Calculations on the reaction O-H* + O-MoOCl3* → (O)2MoOCl2* + HCl (later ligand exchange; following O-H* + MoOCl4 → O-MoOCl3* + HCl; the grafted Mo is bonded to one O and one OH of the surface) on amorphous SiO2 with 4.1 OH per nm² (1.45 nm² cell) with ωB97M-V//r²SCAN+rVV10 (remark: r2SCAN+rVV10 missed its lab check on barriers; one patch of a glass that a learned potential made) yield an energy barrier of 1.23 eV and a reverse activation energy from the adsorbed products of 0.85 eV.